Computed values

Within DFT-HSE06, Sc₆NiZn₅ (010) (Cmmm, no. 65) (slab thickness = 6.9 Å) is found to have an electronic density of states near the Fermi level (within about 0.2 eV) of 0.801 states/eV per atom.
La₂PdCuGe₂ (P6̄m2, no. 187) was studied in DFT-r2SCAN, where its a equals 4.313 Å and its unit-cell parameter c equals 8.450 Å.